- α-cristobalite SiO2(101) slab with a surface concentration of 4.9 F atoms per nm², ligand transfer F* + WCl6 → Cl* + WFCl5, which hands Cl to a top Si atom (originally bonded to 3 O and 1 F), lateral cell area of 1.63 nm²: ωB97M-V//r²SCAN+rVV10 (remark: r2SCAN+rVV10 missed its lab check on barriers) forward activation barrier starting from the adsorbed reactant 1.72 eV, saddle-point energy relative to the separated reactants 1.26 eV, barrier for the reverse step, starting from the adsorbed products 1.50 eV, overall barrier including desorption (largest rise from any state to a later one) 1.72 eV
- MgZnO2, Pmc2₁ phase, with 6.25% of Mg replaced by Ce (1.3 × 10^21 cm^-3), ordered alloy, periodic dopants in charge state q = 0, undoped lattice parameters from r2SCAN, w/o SOC: TASK on r²SCAN geometries (remark: the same calculation in HSE06 missed its lab check) shift of the absorption onset to higher energy on filling the rigid bands of the undoped host with as many electrons 1.032 eV, optical mass for the same number of electrons added to the frozen bands of the undoped host 0.515 m0, rigid-band unscreened plasma energy of the pristine host at equal electron density 1.88 eV
- Ir(111), with a quarter layer of O in fcc hollows (2×2), surface Ir atom (bonded to 9 Ir, and to N of the adsorbate; 1.1 Å below the adsorbate-free surface's top heavy atom) beside intact adsorbed SiH3(NMe2), coverage 0.98 per nm²: PBEsol ΔSCF on r²SCAN+rVV10 geometries (remark: its lab check passed, but had no case like this; at best metastable, as a reacted form is lower) binding energy of the Ir 4f7/2 photoemission line (zero at the Fermi level, calibrated using one measured line) 60.41 eV, Ir 4f7/2 binding energy shift relative to the substrate peak -0.40 eV
- GaSb (F-43m) with 6.25% of the Sb atoms replaced by S (1.1×10²¹ cm⁻³), without spin-orbit coupling, r2SCAN+rVV10 cell size and shape kept as before doping, periodically spaced neutral dopants: LAK on r²SCAN geometries (remark: the same calculation in HSE06 missed its lab check; the band is ill-defined at some k-points; the Fermi level is uncertain; the sampled k-points may miss some valleys) EF − EV 1.197 eV, blue shift of the absorption edge 0.491 eV
- (CH3)2NNH2* → CH3N(CH2)NH2* + H* on Rh(111) precovered with 7.9 NH/nm², simulation cell of 1.01 nm² in the surface plane: harmonic transition-state theory on RPBE//rev-vdW-DF2 (remark: the barrier may be too high, as the path starts above the reactants' lowest state; may be too fast, as any rise to the separated fragments isn't counted) lg(k_fwd/s⁻¹) at 200 °C -7.4, lg(k_fwd/s⁻¹) at 300 °C -3.9, lg(k_fwd/s⁻¹) at 400 °C -1.5, common logarithm of the reaction probability per surface collision from the gas phase at 300 °C, layer blocking not included -21.2
- a-In–Ga–Zn–O with cation ratio In:Ga:Zn = 10:1:1, O atom (neighbours Ga at 1.88 Å (which has 5 O), Zn at 1.93 Å (4 O), In at 2.13 Å (5 O); 1.88 Å from the defect) at an O vacancy (charge +2; the missing O was bonded to 2 In and 1 Zn; nearest metals Zn at 2.2 Å, In at 2.3 Å, In at 2.9 Å, Ga at 3.0 Å and In at 3.6 Å): HSE06 on r²SCAN geometries (remark: such values missed their lab check; a learned potential made the glass) ¹⁷O NMR quadrupolar coupling parameter C_Q 3.97 MHz, EFG asymmetry parameter η 0.44
- amorphous Ga-Zn oxide (Ga:Zn = 5:1), Ga atom (with a share of the trapped electrons; neighbours O at 1.90, 1.93 and 1.95 Å; nearest metal Ga at 2.41 Å; 3.92 Å from the defect) at interstitial H (charge -1; as a hydroxyl; nearest metals Zn at 2.5 Å, Ga at 2.5 Å, Ga at 2.6 Å, Ga at 2.6 Å and Ga at 2.8 Å): HSE06 ΔSCF on r²SCAN geometries (remark: not checked against measurements; a learned potential made the glass; metals trap two of the electrons; without the cell's charged background, about 0.2 eV higher per unit of positive charge) ΔBE(Ga 2p) relative to the Ga mean in the defect-free film -0.34 eV
- isolated Cu adatom at the B-type step (triangular microfacet) on Ni(111): transition-state theory on r²SCAN+rVV10 with RPBE's prefactor (remark: this method missed its lab check on barriers) edge-diffusion jump rate per path along the base of the step at 25 °C 1.2e+06 s⁻¹, edge-diffusion jump rate per path along the base of the step at 100 °C 2.1e+07 s⁻¹, edge-diffusion jump rate per path along the base of the step at 250 °C 5.7e+08 s⁻¹, edge-diffusion jump rate per path along the base of the step at 400 °C 3.5e+09 s⁻¹
- clean α-Al2O3(0001) surface, F atom (bonded to Ti, and to Al of the surface; one of 3 alike) of intact adsorbed TiF4, coverage = 0.73/nm2: r²SCAN ΔSCF on r²SCAN+rVV10 geometries (remark: not checked against measurements; partly dissociated, with a bond stretched by over 18%) F 1s XPS chemical shift referenced to the F atom bonded to Ti in the free TiF4 molecule -1.64 eV, initial-state contribution to the F 1s core-level shift relative to F bonded to Ti in gas-phase TiF4 -0.85 eV, electronic relaxation part of the fluorine 1s XPS shift, referenced to F attached to Ti in TiF4 vapour -0.79 eV
- gas-phase reaction Ru(NH2)Cl3 + NH3 → Ru(NH2)2Cl2 + HCl: ωB97X-D3(BJ) reaction entropy change ΔS at 298 K and a pressure of 1 bar -14.1 J/(mol K), zero-point energy difference (products minus reactants) -4.9 kJ mol⁻¹
- amorphous In-Zn oxide (In:Zn = 1:2), O atom (neighbours Zn at 1.98 Å (which has 4 O), Zn at 1.99 Å (4 O), Zn at 2.00 Å (4 O), In at 2.08 Å (5 O); 2.38 Å from the defect) at an O vacancy (charge +2; the missing O was bonded to 2 In and 2 Zn; nearest metals In at 2.4 Å, Zn at 2.5 Å, Zn at 2.7 Å, In at 2.8 Å and Zn at 2.9 Å), 1 eV broadening, energy scale calibrated to ZnO's measured peak: r²SCAN with half a core hole (remark: such values missed their lab check; a learned potential made the glass; includes a lasting rearrangement of the glass) O K-edge XAS peak position (5th of 6 peaks) 543.4 eV, O K-edge XAS peak position (6th of 6 peaks) 547.1 eV
- hydroxylated monoclinic HfO2(-111), with 2.3 terminal OH and 2.3 bridging OH per nm², C atom (bonded to 3 H and Si; one of 3 alike) of intact adsorbed SiMe3F, coverage 0.76 per nm²: PBEsol ΔSCF on r²SCAN+rVV10 geometries (remark: not checked against measurements; at best metastable, as a reacted form is lower) core-level C 1s binding-energy shift (relative to C bonded to 3 H and Si in gaseous SiMe3F) -0.15 eV
- gallium arsenide (GaAs), Co atom occupying a Ga lattice site (Co_Ga), charge -1, spin 3/2, about Td symmetry, nucleus: Co with 4 As at 2.42 Å, part of the defect and with the most spin: PBEsol on HSE06 geometries site spin magnetisation (Voronoi-cell integration) 2.104 electrons
- 4H-silicon carbide, complex formed by a Si-on-C antisite defect and a Mg atom occupying a Si lattice site (Si_C–Mg_Si), on the quasi-cubic site of C and the quasi-cubic site of Si, net spin 1 μB at charge +3 and 2 μB at charge +2: HSE06 + one-dimensional multiphonon theory (remark: it has rearranged away from the named sites; one charge is never the lowest (negative U); one vibration describes it poorly; from an extrapolated curve; the repulsion is overstated; depends on where the coupling is taken; such values missed their lab check badly, and real capture can be far faster) hole trapping cross-section at 300 K, direct multiphonon mechanism, trap charge +2 before capture 1.8e-23 cm², hole trapping cross-section at 450 K, direct multiphonon mechanism, trap charge +2 before capture 1.4e-22 cm², nonradiative hole capture coefficient at 300 K, direct multiphonon emission, for a centre initially in charge state +2 1.6e-16 cm³/s, thermal activation energy of σp near 300 K, hole capture by the defect in charge state +2 0.13 eV
- reactant complex of the gas-phase protolysis W((CH3)3CN)2(N(CH3)2)2 + HCOOH → W((CH3)3CN)2(N(CH3)2)(HCOO) + HN(CH3)2, spin singlet: PW6B95-D3(BJ)//ωB97X-D3(BJ) (remark: not checked against measurements) H(298 K) − ΣH(free reactants, 298 K) -34.3 kJ mol⁻¹
- trimolybdenum silicide (Mo3Si) in Pm-3n, cubic, Ga diffusion via vacancies, Mo sublattice, paired with V_Mo, rich limits at the elemental references or the onset of spontaneous vacancy formation, other compounds not considered: PBEsol on r²SCAN geometries (remark: the same calculation in r2SCAN missed its lab check; an upper bound; diffusion in real samples may be far faster) Q with thermal equilibrium vacancies (Mo-rich limit) 4.08 eV, Q with thermal equilibrium vacancies (Si-rich limit) 3.59 eV
- AlCl2(H2O)–SbH2 + H3O⁺(aq) (Al–Sb acid hydrolysis, AlSb cluster model), 1 M etchant, +3 explicit H2O, hydrolytic cleavage: ωB97M-V/SMD//B3LYP-D4 (remark: this method missed its lab check; includes the metal's uptake of water; the metal may hold too few waters) Gibbs free energy of association of the separated reactants into the reactant complex at 25 °C 24.2 kJ mol⁻¹, Gibbs energy of the transition state relative to the separated reactants (Al-Sb breaking and H transfer, 25 °C) 39.9 kJ mol⁻¹, relative Gibbs energy of the post-reaction complex (25 °C, separated reactants as zero) -94.9 kJ mol⁻¹
- fifth transition state in the aqueous cleavage of the Ge-O bond of GeF3-OSi(OH)3 (a cluster model of a silicate of Ge) by water, 3 further explicit waters, in pure water, associative path; at this point: Ge-O breaks and H transfer: B3LYP-D4/C-PCM r(Ge–O_leaving) 2.761 Å, imaginary frequency (absolute value) 37 1/cm
- interfacial diffusion of Pd at the Ru(0001)/TiN(111) coincidence interface with Ti-terminated TiN, domain-matched at 16:13 surface unit cells, 13.9° twist, TiN carrying strains of 0.3% and 0.3%: r2SCAN (remark: this method missed its lab check; an idealized interface) Arrhenius activation energy for diffusion along [2-1-10], including any point-defect formation term 3.94 eV, Arrhenius activation energy for diffusion along [01-10], including any point-defect formation term 3.94 eV, activation energy difference relative to bulk diffusion, along the easiest direction -1.03 eV, minimum Qgb plus segregation energy, relative to lattice diffusion -1.65 eV
- amorphous In-Zn oxide (In:Zn = 1:1), O atom (bonded to 2 In and 1 Zn; 3.63 Å from the defect) at an O vacancy holding two H (charge 0; as two H on metals; the missing O was bonded to 3 In; nearest metals In at 1.9 Å, In at 2.3 Å, In at 2.4 Å, Zn at 3.2 Å and Zn at 3.3 Å): HSE06 on r²SCAN geometries (remark: such values missed their lab check; a learned potential made the glass; includes a lasting rearrangement of the glass) ¹⁷O NMR quadrupolar coupling parameter C_Q 3.80 MHz
- gallium nitride (GaN), complex formed by a Si atom occupying a Ga lattice site and a Be atom occupying a Ga lattice site (Si_Ga–Be_Ga), charge 0, Cs symmetry, local vibrational mode: the 3rd highest of 9, mainly a stretch of N-Si: RPBE at r²SCAN's lattice (remark: may lie within the host's longitudinal optical band) vibrational frequency in the harmonic approximation 761 1/cm
- trinickel silicide (Ni3Si) in Pm-3m, cubic, interstitial Cr (Cr_i): RPBE on r²SCAN geometries (remark: not checked against measurements; it pushes an atom of Ni off its site) heat of solution of Cr from bulk chromium 3.78 eV
- N on Si's site with added H near the interface of pseudomorphic Si0.75Ge0.25 on Si(001), 0.3 Å into the Si0.75Ge0.25 from interface 1: r2SCAN (remark: one site in one model; the passivant doesn't stay bonded at the defect; this method missed its lab check) d(Ge-H), q = 0 1.516 Å, harmonic-approximation Ge-H stretch wavenumber ν̃ at q = 0 2157 1/cm, anharmonic Ge–H stretching frequency, charge state 0 2051 1/cm, harmonic ω(Ge-D) at charge state 0 1536 1/cm, anharmonic Ge-D stretch wavenumber at charge state 0 1484 1/cm
- Ga2O3 in the amorphous phase, O atom (bonded to 2 Ga at 1.81 to 1.83 Å), pristine, quenched model 5: r²SCAN with semicore states (remark: such values missed their lab check; a learned potential made the glass; the sign means little, as η is near 1) ¹⁷O NMR quadrupolar coupling parameter C_Q 4.89 MHz
- wurtzite Zn0.67Mg0.33O(0001) capacitor with short-circuited W(110) electrodes, 8 layers of cations, ordered alloy, minority-cation zigzag chains, bcc W electrode at the film's in-plane lattice constant, monodomain: LDA on r²SCAN+rVV10 geometries (remark: not checked against measurements; the electrode is strained by up to 5.7%; an interface reacted; carriers spilled into the film in r2SCAN+rVV10, so barriers and fields reflect a pinned band edge, not the interface) out-of-plane internal field E_int in the film (positive if parallel to the polarization) 3.2 MV/cm
- shorted Hf0.5Zr0.5O2-based FeCAP (Pca21 phase, (111) orientation) with Rh(111) electrodes, 6 cation planes thick, ordered alloy, fcc Rh strained to fit the film, abrupt single-domain model, polarization counted from cubic fluorite, with 1/2 O removed and 1/2 N added for each outermost cation at its top interface, polarized toward the top interface: RPBE on r²SCAN+rVV10 geometries (remark: not checked against measurements; includes any change in the interface's reconstruction) energy change from the stoichiometric interface (relative to O2 and N2 at 0 K, uncorrected) 2.43 eV per O replaced
- surface-hydroxylated m-ZrO2(-111) (4.5 OH_br/nm²), surface O atom (bonded to 3 Zr, and to Zn of the adsorbate; 1.2 Å below the adsorbate-free surface's top heavy atom) beside intact adsorbed ZnEt2, coverage = 0.75/nm2: r²SCAN ΔSCF on r²SCAN+rVV10 geometries (remark: its lab check passed, but had no case like this; a bond of the surface opens) EB(O 1s) (adsorbate-free surface E_vac = 0, calibrated to one experimental line) 534.37 eV, O 1s binding energy shift relative to the substrate peak -0.29 eV, initial-state O 1s chemical shift referenced to the substrate signal -0.24 eV, ΔBE_final(O 1s) vs. substrate peak -0.05 eV
- the gas-phase dissociative ionization e⁻ + TeH(SMe) → TeH + SMe⁺ (rearranged) + 2 e⁻: ωB97M-V//ωB97X-D3(BJ) (remark: not checked against measurements) thermochemical threshold at 0 K 9.87 eV
- amorphous In-Ga oxide (In:Ga = 3:1), O atom (bonded to 4 In; 3.46 Å from the defect) at an O vacancy (charge 0; the missing O was bonded to 4 In; nearest metals In at 1.7 Å, In at 2.2 Å, In at 2.4 Å, In at 2.8 Å and In at 3.3 Å): HSE06 on r²SCAN geometries (remark: such values missed their lab check; a learned potential made the glass; it may ionize in a larger cell) ¹⁷O NMR quadrupolar coupling parameter C_Q 2.30 MHz
- gas-phase dissociation Ru(NH2)(hfac)(CO)2⁻ → Ru(hfac)(CO)2⁻ + NH2, hfac: hexafluoroacetylacetonato: ωB97M-V//ωB97X-D3(BJ) (remark: not checked against measurements) energy of dissociation at 0 K 1.74 eV
- pristine (110) surface of rutile SnO2, ordered monolayer of the carboxylic acid C7H6O2 (R-COOH → RCOO* + H*, R = phenyl, H* on a surface anion), surface density 3.11 molecules per nm², 2 in each cell: rev-vdW-DF2 (remark: not checked against measurements; sensitive to the slab's thickness) per-molecule reaction energy ΔEr (from the uncoated surface and gaseous reactant, ΔEr < 0 favorable) -2.54 eV, area-normalised energy of reaction between the uncoated substrate and the vapour (negative when exothermic) -7.9 eV/nm²
- interstitial hydrogen near the interfaces of Si3N4 with the two polar faces of Al0.25Ga0.75N, 5.7 Å into the amorphous Si3N4 from interface 2, the N face, (000-1), of Al0.25Ga0.75N against Si3N4, bonded to 1 N at charge +1, bonded to 1 Si at charge -1, Fermi level at the VBM of Al0.25Ga0.75N, against H2 molecules: r2SCAN (remark: one site in one model; not checked against measurements) ΔEf, charge state +1 -1.69 eV